Calculated properties

According to ωB97M-V//ωB97X-D3(BJ), the reactant complex of the gas-phase ligand exchange Al(CH3)2Cl + SiH2I2 → Al(CH3)2I + SiH2ClI (singlet) (remark: not checked against measurements) has an enthalpy relative to the separated reactants at 298 K of -31.9 kJ mol⁻¹.

At the harmonic transition-state theory on optB88-vdW//rev-vdW-DF2 level, the reaction SiH2CH3* → SiHCH3* + H* on Si-terminated ZrSi2(021) (axes c < a < b) (remark: the same calculation in rev-vdW-DF2 missed its lab check on barriers) shows a log10(k1/s⁻¹), forward step, T = 200 °C of 7.8, a log10(k1/s⁻¹), forward step, T = 300 °C of 8.7, a log10(k1/s⁻¹), forward step, T = 400 °C of 9.4 and a 300 °C reverse rate constant per site at unit coverages, log10(k/s⁻¹) of 7.0.

According to HSE06 at r²SCAN's lattice, Ca on Zr's site next to Si on Zr's site in monoclinic ZrO2 [P21/c] (charge -2, C1 symmetry, local vibrational mode: the 3rd highest of 3) (remark: its lab check passed, but had no case like this; may lie within the host's longitudinal optical band) has a harmonic wavenumber of 829 cm^-1.

At the DFT-LDA level, antipolar orthorhombic Pbca HfO₂ with a scandium cation fraction of 6.25% and a compensating oxygen-vacancy concentration of 1.56% of O sites (on a (111) polar-phase template at +1% epitaxial strain, in its own energetically favored orientation, one Hf₃₀Sc₂O₆₃ quasirandom configuration) (remark: not checked against measurements) shows a ΔE relative to the polar Pca2_1 film of -8.6 meV per formula unit.